Simulation summary

Formula  System  Method  Remark  Shortest bond length F-Hf [Å]  Longest bond length F-Hf [Å]
fluorinated monoclinic HfO2(-111), with 18.3 F per nm²  surface F atom (bonded to 3 Hf; 3.6 Å below the adsorbate-free surface's top heavy atom; one of 2 alike) beside intact adsorbed InMe3, coverage 0.76 per nm²  r2SCAN+rVV10  the surface is metastable, as it has a lower form; partly dissociated, with a bond stretched by over 18%; at best metastable, as a reacted form is lower; a bond of the surface opens  2.15  2.51